Simulation summary

- C12H12O4 [C2/m]: r2SCAN+rVV10 average atomic basin volume of carbon from Bader analysis 8.3 Å³, average atomic basin volume of hydrogen from Bader analysis 6.4 Å³, average atomic basin volume of oxygen from Bader analysis 15.6 Å³
- In1 Sn1 Zr1 [Cmcm]: r²SCAN shear elastic modulus 52.7 GPa, Young's modulus 132 GPa, Poisson's ratio (μ) 0.26, mass density 7.91 g/cm³, incompressibility K 88.7 GPa, elastic anisotropy (universal index) 0.71
- TlTmS2 [R-3m]: r2SCAN+rVV10 (remark: 4f levels left out) theoretical lowest direct bandgap 2.93 eV, theoretical band gap with SOC 1.41 eV, theoretical minimum direct band gap with spin-orbit coupling 2.77 eV
- C1 P1 Zr2 [P63/mmc]: r²SCAN real part of the dielectric constant at a wavelength of 633 nm 9.1, optical dielectric constant (imaginary part, 633 nm) 14
- Zn7Ga4Al [P-3m1]: r²SCAN interband part of Im ε(ω) at a photon energy of 0.5 eV 116, interband part of Im ε(ω) at a photon energy of 0.75 eV 70, interband part of Im ε(ω) at a photon energy of 1 eV 66, interband part of Im ε(ω) at a photon energy of 1.25 eV 36, interband part of Im ε(ω) at a photon energy of 1.5 eV 27, interband part of Im ε(ω) at a photon energy of 2 eV 21
- Co1 Sc2 Zn3 [R-3m]: r²SCAN Js 0.091 T, spin polarisation at the Fermi level 5 %
- TaAl2 [Cmcm]: r²SCAN R(450 nm) 48 %, R(550 nm) 52 %, R(633 nm) 51 %, R(650 nm) 52 %
- Nb2AuAl [I4/mmm]: r²SCAN average net Bader charge per Nb atom 0.62 e, average net Bader charge per Au atom -2.07 e, average net Bader charge per Al atom 0.83 e
- La1 Na3 Pu2 Te6 [C2/m]: r2SCAN+rVV10 magnetic moment per atom 0.83 μB per atom
- C8H11Cl3CuN4O3 [P-1]: r2SCAN+rVV10 300 K effective density of valence-band states NV 5.4e+20 cm^-3, E(VB) − E(VB−1) in the spin channel of the valence-band maximum 0.01 eV, absolute energy difference between the majority- and minority-spin VBMs 0.19 eV
- Ga2 Pt2 Rh1 Sn1 Y3 [Amm2]: r²SCAN theoretical bandgap 0.00 eV
- H2 I7 Mn2 [P1]: r2SCAN+U+rVV10 degree of spin polarization of the current 100 %